{"compound": "bare Cu(100)", "system": "Cl atom (bonded to B, and to Cu of the surface; one of 2 alike) of intact adsorbed BCl3, coverage 0.99 per nm²", "method": "PBEsol ΔSCF on r2SCAN+rVV10 geometries", "remark": "its lab check passed, but had no case like this", "core-level Cl 2p3/2 binding energy (from the Fermi level, calibrated to one measured line) [eV]": 199.22}
{"compound": "ZrO2(-111) (monoclinic, clean surface)", "system": "Cl atom (in Cl5W; bonded to W; Cl-W 2.27 Å; one of 2 alike) of reacted WCl6 (split into Cl5W (on O and Zr) and Cl (on Zr)), surface coverage 0.75 nm⁻²", "method": "r2SCAN ΔSCF on r2SCAN+rVV10 geometries", "remark": "its lab check passed, but had no case like this; other products may be lower; less sure, as electrons probably drifted into a level that the hole pulls down", "core-level Cl 2p3/2 binding energy (from the vacuum level of the adsorbate-free surface, calibrated to one measured line) [eV]": 204.62}